Calculated properties

gaseous P(SH)⁻, doublet, anion of: (sulfanyl)phosphorus by ωB97X-D3(BJ) -> P-S distance 2.099 Å